First-principles data

- V2LiO4 (R-3m): r2SCAN+U saturation magnetic polarisation J_s 0.50 T, DOS spin polarization at E_F 100 %
- Pt2RhV (Amm2): r2SCAN saturation magnetic polarisation J_s 0.041 T, DOS spin polarization at E_F 48 %
- Al2HgCsCl8 (R-3): r2SCAN+rVV10 saturation magnetic polarisation J_s 0.034 T
- PuSrLi2Br8 (P-1): r2SCAN+rVV10 saturation magnetic polarisation J_s 0.12 T
- PtMnNi2O8 (P2/m): r2SCAN+U saturation magnetic polarisation J_s 0.30 T, DOS spin polarization at E_F 100 %
- VNpNaCl6 (P-31c): r2SCAN+U saturation magnetic polarisation J_s 0.34 T
- VNa6Br8 (Fm-3m): r2SCAN+U+rVV10 saturation magnetic polarisation J_s 0.087 T
- Ca4K3F12 (Im-3): r2SCAN saturation magnetic polarisation J_s 0.034 T, DOS spin polarization at E_F -100 %
- AgLa2 (I4/mmm): r2SCAN saturation magnetic polarisation J_s 0.17 T, DOS spin polarization at E_F -22 %
- Sn2PuInBr8 (P2/m): r2SCAN+rVV10 saturation magnetic polarisation J_s 0.14 T
- SnNi9Mn2 (P4/mmm): r2SCAN saturation magnetic polarisation J_s 0.99 T, DOS spin polarization at E_F -30 %
- PuSeS (P21/c): r2SCAN saturation magnetic polarisation J_s 0.87 T, DOS spin polarization at E_F 88 %
- MoH2Br6 (P-1): r2SCAN+U+rVV10 saturation magnetic polarisation J_s 0.10 T
- Fe3Cr3Ta6C2 (Imm2): r2SCAN saturation magnetic polarisation J_s 0.38 T, DOS spin polarization at E_F 76 %
- ordered Hf0.5Ti0.5Fe2 (F-43m): r2SCAN saturation magnetic polarisation J_s 0.99 T, DOS spin polarization at E_F 4 %
- Zr2MnOs3 (R-3m): r2SCAN saturation magnetic polarisation J_s 0.27 T, DOS spin polarization at E_F 5 %